compound, space group, case, method, remark, result
isolated Tc⁰–Ag⁰ atom pair, -, "lowest electronic state found, spin-unrestricted", scalar-relativistic PBE0, unlike r2SCAN's, 2M_S at R = 1.5 Å 2
a-SiO₂ (4.1 OH/nm²), -, "reaction O-H* + MoCl5 → O-MoCl4* + HCl at a full inhibitor layer of 2,2,6,6-tetramethyl-3,5-heptanedione (enol) (bound by Hthd + OH* → C11H19O2* + H2O; 1.4 per nm²), 1.45 nm² cell", r²SCAN+rVV10, one patch of a glass that a learned potential made; the reference layer relaxed to a lower form; the slab has a lower form, "transition-state H–Cl distance (reacting atoms) 1.54 Å; transition-state Mo–O distance (reacting atoms) 1.86 Å; d(O–H)_TS, shortest of 3 reacting pairs 0.99 Å; largest of 3 reacting O–H interatomic distances at the saddle point 2.73 Å; transition-state Mo–Cl distance (reacting atoms) 2.68 Å"
amorphous indium gallium zinc oxide with an atomic ratio of In:Ga:Zn = 1:1:4, -, "O atom (bonded to 1 In and 3 Zn; 3.12 Å from the defect) at an O vacancy (charge 0; the missing O was bonded to 4 Zn; nearest metals Zn at 1.7 Å, Zn at 1.8 Å, Zn at 2.0 Å, Zn at 2.1 Å and Zn at 2.8 Å)", r2SCAN, not checked against measurements; a learned potential made the glass; with the core hole its sign may differ, "ΔEB(O 1s, initial state) with respect to the pristine-film O average -0.14 eV; O 1s binding energy shift without final-state effects, relative to the same atom in the absence of the defect -0.05 eV"
in-plane diffusion of Cu in the Σ = 7 (321)[1̄11] symmetric tilt grain boundary of Al (fcc), -, -, r2SCAN, this method missed its lab check, energy of the segregated solute minus that at its most stable site in bulk Al -0.44 eV
reaction Ru(cymene)* → Ru* + cymene* on Ru(10-11), -, cymene: p-cymene, optB88-vdW//rev-vdW-DF2, "the same calculation in rev-vdW-DF2 missed its lab check; the path may rise further; only an estimate, as no saddle converged", "intrinsic activation energy of the surface step, from the adsorbed reactant 1.14 eV"
"initially bare Si(100), with buckled dimers (p(2×2)), after adding 13.5 F per nm²", -, "one impact of a neutral 50 eV Ar atom, incident at 75° from the normal, on a line that passes 1.42 Å from F 0.9 Å above the top and 1.69 Å from F 0.3 Å above the top, slab at 0 K", r²SCAN molecular dynamics, "not checked against measurements; one trajectory, not a mean", number of unhealed bond breaks in the slab 0.00
In-on-Al substitutional defect near the amorphous Al₂O₃/amorphous InGaZn₄O₇ heterointerface, -, "0.9 Å into the amorphous Al2O3 from interface 1, at a site bonded to 4 O", r2SCAN, one site in one model; one charge is only metastable; the glass itself may hold the carrier; not converged with the cell's size; the same calculation in HSE06 missed its lab check, thermodynamic transition level ε(+1/0) relative to the valence band maximum of amorphous InGaZn₄O₇ -0.50 eV
CoCp(CO)2 adsorbed on Co/Si-terminated CoSi(100), -, -, optB88-vdW//rev-vdW-DF2, the same calculation in rev-vdW-DF2 missed its lab check on binding energies, Gibbs free energy change on adsorption (harmonic) at 200 °C and 10 Pa -0.85 eV; Gibbs free energy change on adsorption (harmonic) at 300 °C and 10 Pa -0.56 eV; Gibbs free energy change on adsorption (harmonic) at 400 °C and 10 Pa -0.28 eV
Ni(111) with adsorbed CH₃CH, -, -, rev-vdW-DF2, this method missed its lab check, formation energy w.r.t. CH₄(g) + H₂(g) 1.34 eV
a-HfO₂ (6.7 OH/nm²), -, "H2 adsorbed on a full inhibitor layer of aniline (bound by aniline + OH* → C6H6N* + H2O; 4.2 per nm²), 1.19 nm² cell, gas at 10 Pa", transition-state theory on HSE06-D3(BJ)//r²SCAN+rVV10, r2SCAN+rVV10 missed its lab check on layers' densities and losses; one patch of a glass that a learned potential made, "log10 θeq of the intact molecule at 250 °C, neglecting reactions -9.4"
amorphous In-Zn-O with In:Zn = 2:1, -, "O atom (bonded to 3 In; 2.72 Å from the defect) at an O vacancy holding two H (charge +2; as one H on metal and a hydroxyl; the missing O was bonded to 4 In; nearest metals In at 2.1 Å, In at 2.2 Å, In at 2.7 Å, In at 3.1 Å and In at 3.5 Å)", r2SCAN, such values missed their lab check; a learned potential made the glass, ¹⁷O quadrupolar coupling constant C_Q 4.68 MHz; asymmetry parameter of the nuclear quadrupole interaction 0.80
acid dissociation [NbOCl(OH)₃(H₂O)]⁻ ⇌ [NbOCl(OH)₄]²⁻ + H⁺ in aqueous solution, -, -, ωB97M-V/SMD//B3LYP-D4 with 12 explicit outer waters plus a DLPNO-CCSD(T) correction found without them, the same calculation in ωB97M-V/SMD missed its lab check; the method's mean absolute error on like measurements is 1.9 log units; a species often fell apart among outer waters, −log Ka at 25 °C 10.0
anatase TiO2 with 4 In for Ti and 4 Ta for Ti in 8 formula units, -, "lowest arrangement found, stress-free, space group P2/c", PBEsol, not checked against measurements, lowest zone-center optical phonon frequency of the 24-atom cell without LO-TO splitting 36 cm-1; highest zone-centre optical phonon frequency in the 24-atom cell without LO-TO splitting 807 cm-1
Ir(111) with a quarter monolayer of O adsorbed at fcc hollows in a (2×2) pattern, -, "O atom (bonded to Mo) of intact adsorbed MoO2Cl2, coverage 0.98 per nm²", r²SCAN on r²SCAN+rVV10 geometries, a bond of the surface opens, O Bader charge (ground state) -0.76 e; Bader charge of O with the core hole (hole charge included) -0.57 e; core-hole-induced increase in the adsorbate's Bader electron count (overestimates CT) 0.88
AlN, P63mc, "recoiling N atom, wurtzite structure, bonded to 4 Al, 192-atom cell at 0 K, kicked about 3° off [000-1], 3° from pointing at a bonded neighbour, on a line that passes 0.1 Å from the Al atom 1.9 Å ahead, one trajectory after a recoil of 117 eV", r²SCAN molecular dynamics, -, time to peak potential energy 58.8 fs; PKA displacement at the potential energy maximum 2.11 Å; shortest Al-Al interatomic distance in the supercell during the trajectory 1.74 Å; minimum Al–N pair separation r_min attained in the simulation box 0.78 Å; shortest N-N interatomic distance in the supercell during the trajectory 1.23 Å
polar dissociation of an isolated PdCl₂ molecule to PdCl⁺ and Cl⁻ by electron impact, -, -, ωB97M-V//ωB97X-D3(BJ), not checked against measurements, thermodynamic threshold energy at 0 K 8.29 eV
Ti(CH₃)Cl₂* → Ti(CH₃)Cl* + Cl* on the Si-terminated C54-TiSi₂(111) surface, -, -, harmonic transition-state theory on r²SCAN+rVV10//rev-vdW-DF2, the same calculation in rev-vdW-DF2 missed its lab check on barriers, log10 of the backward rate constant in site⁻¹ s⁻¹ at 300 °C and unit coverages 10.0
InGaZnO4, P2/m, "N on O's site, Ga and Zn ordered in rows, charge +1, spin 1, on the O site with 2 Ga and 2 Zn at a mean 1.99 Å, about Cs symmetry, nucleus: Ga with 4 O at 1.84 to 1.88 Å, 2.67 Å from the atom with the most spin", r²SCAN on HSE06 geometries, this charge is never the stable one; the isotropic part lacks core polarization; in a test radical the isotropic part was over 25% off the all-electron value, gallium-69 contact hyperfine constant -32.5 MHz; ⁶⁹Ga anisotropic hyperfine parameter b (A∥ = a + 2b) 0.61 MHz
InP, -, "interstitial boron atom (Bᵢ), charge +1", r2SCAN, -, smallest eigenvalue of the on-site force-constant matrix of B 2.0 eV/Å²; intermediate principal on-site spring constant k_mid of boron 2.0 eV/Å²; B self-force constant along the stiffest principal axis 39.5 eV/Å²
"Al-doped, O-deficient anatase TiO₂ (2 Al_Ti + 1 V_O in 8 f.u.)", -, "one quasi-random cell, stress-free, space group P-1", r²SCAN+rVV10, not checked against measurements; the anatase cell is partly reconstructed, O contribution to the valence band maximum 0.95; normalised weight w_Ti at the conduction band edge 0.97
N on O's site in amorphous Ga-Zn oxide (Ga:Zn = 1:1), -, "at an O site originally bonded to Ga at 1.80 Å, Ga at 1.83 Å, Zn at 1.95 Å, Fermi level at the conduction band minimum, against ½N2 and ½O2", HSE06, "a learned potential made the glass; not checked against measurements, and a related check on crystals missed; one site in one model", "E_form, charge state +1 5.98 eV; E_form, charge state -1 3.81 eV"
the reaction CH3C(CH2)NH2* → CH3C(CH2)NH* + H* on Ni/Si-terminated NiSi(111), -, -, optB88-vdW//rev-vdW-DF2, not checked against measurements, reaction energy for separately adsorbed reactants and products -0.40 eV
an O vacancy in amorphous In-Zn oxide (In:Zn = 1:1), -, -, DD-PBE0, a learned potential made the glass; not checked against measurements, "σ_sites of the minimum single-hop vacancy hopping barrier, q = +2 0.39 eV"
SiO₂ film on Si₃N₄, -, N atom (bonded to 3 Si at 1.67 to 1.78 Å; 2.8 Å from the defect's centre; 6.5 Å into the amorphous Si3N4 from the interface) at an N vacancy (charge +1; 4.6 Å into the amorphous Si3N4 from the interface) in a stack, r²SCAN ΔSCF on HSE06 geometries, atoms' shifts narrowly missed their lab check; one small model of the interface, "N 1s BE shift (reference: mean peak position inside the amorphous Si₃N₄, defect absent) -0.78 eV"
gaseous HfF2Cl⁻, -, "singlet, anion of: chlorodifluorohafnium", ωB97X-D3(BJ), -, hafnium–fluorine distance (centre to ligand) 1.935 Å; Hf-Cl internuclear distance 2.413 Å; θ(Cl–Hf–F) 123 °; ∠F–Hf–F 114 °
perovskite LaAlO3, -, "(111) film at -2% biaxial strain, space group C2/m", HSE06 on r²SCAN+rVV10 geometries, not checked against measurements; its symmetry isn't settled, theoretical electronic band gap 5.1 eV
"copper (111) surface, bare before adsorption, with 1.5 × 10¹⁴ I atoms/cm² adsorbed", -, "removal of one surface atom as CuI(g), 0.66 nm² cell", r²SCAN+rVV10, not checked against measurements; an upper bound, "removal energy at the easiest site found, with any ligands taken from the surface 4.97 eV"
gaseous ScCl2(NHMe)⁻, -, "doublet, anion of: dichloro(methylamido)scandium", ωB97X-D3(BJ), -, scandium–chlorine distance (centre to ligand) 2.419 Å; Sc-N internuclear distance 2.041 Å; ∠Cl–Sc–Cl 128 °; θ(Cl–Sc–N) 116 °
short-circuited RuO₂(100)/Hf₀.₅Zr₀.₅O₂(001)/RuO₂(100) capacitor with a polar Pca2_1 film and O-terminated electrodes, -, "8 cation planes thick, ordered alloy, rutile RuO2 strained to fit the film, abrupt single-domain model, polarization counted from cubic fluorite, polarized from bottom to top, with one O vacancy in the outermost layer at the top interface, one per 79 Å², neutral cell, planes counted from the interface that the polarization points away from", r²SCAN+rVV10, not checked against measurements; the film became distorted at an interface, layer-resolved defect-induced band shift vs. EF (cation layer 1) -0.08 eV; layer-resolved defect-induced band shift vs. EF (cation layer 2) -0.06 eV; layer-resolved defect-induced band shift vs. EF (cation layer 3) -0.05 eV; layer-resolved defect-induced band shift vs. EF (cation layer 4) -0.10 eV; layer-resolved defect-induced band shift vs. EF (cation layer 5) -0.14 eV; layer-resolved defect-induced band shift vs. EF (cation layer 6) -0.19 eV
formation of B(NH₂)₃ and B(OH)₃ from B(NH₂)₂(NHB(OH)₂) and H₂O in aqueous solution, -, "undissociated molecules at 1 mol/L in pure water, no explicit solvent", ωB97M-V/C-PCM//B3LYP-D4, checked against only a few measurements, change in Gibbs energy on reaction at 25 °C -40.1 kJ/mol
4H-SiC (P63mc) with Sb on 6.25% of the C sites (3.0×10²¹ cm⁻³), -, "periodic array of neutral dopants, site beside 4 Si (hexagonal), at the undoped r2SCAN lattice, site symmetry 3m, no spin-orbit coupling", HSE06 on r²SCAN geometries, not checked against measurements, theoretical band gap Eg of the undoped host 3.137 eV
reaction AlF(NH₂)₂(g) + e⁻ → AlF(NH₂)⁻(g) + NH₂(g), -, -, CCSD(T)//ωB97X-D3(BJ), not checked against measurements, thermodynamic threshold energy at 0 K 3.13 eV